Calculated properties

crystal  space group  theory  result
C10H7Cu3I2N2S  C2/m  r²SCAN+rVV10  S quadrupolar coupling magnitude 28.0 MHz; frequency of the uppermost S NQR line 14.0 MHz
Al2CuNi3  Cmmm  DFT (r2SCAN)  Al quadrupolar coupling magnitude 1.50 MHz; frequency of the uppermost Al NQR line 0.401 MHz
Ag8CaCu4  I4/mmm  DFT (r2SCAN)  Cu quadrupolar coupling magnitude 14.5 MHz; frequency of the uppermost Cu NQR line 8.24 MHz
CoNi6Pd  P4/mmm  DFT (r2SCAN)  Pd quadrupolar coupling magnitude 10.7 MHz; frequency of the uppermost Pd NQR line 3.20 MHz
F8InMg2Na  Cmmm  DFT (r2SCAN)  Mg quadrupolar coupling magnitude 4.83 MHz; frequency of the uppermost Mg NQR line 1.44 MHz; indium electric field gradient (V_zz) 5.79 ×10²¹ V/m²; electric field gradient asymmetry η at the indium nucleus 0.12; In quadrupolar coupling magnitude 108 MHz; frequency of the uppermost In NQR line 18.0 MHz
Ba4MnSb4  P42/nmc  r²SCAN+rVV10  Mn quadrupolar coupling magnitude 12.5 MHz; frequency of the uppermost Mn NQR line 3.74 MHz; antimony electric field gradient (V_zz) -7.03 ×10²¹ V/m²; electric field gradient asymmetry η at the antimony nucleus 0.79; Sb quadrupolar coupling magnitude 92.2 MHz; frequency of the uppermost Sb NQR line 25.3 MHz
SrCa7Mn6Ti2O24  Amm2  r²SCAN+U  Ti quadrupolar coupling magnitude 19.1 MHz; frequency of the uppermost Ti NQR line 4.09 MHz
ZrPtIn  P-62c  DFT (r2SCAN)  In quadrupolar coupling magnitude 123 MHz; frequency of the uppermost In NQR line 20.1 MHz